DFT results

[r2SCAN] tetragonal TlPb4Se5 in I4/m, tetragonal: root-mean-square Fermi velocity = 4.71 10⁵ m/s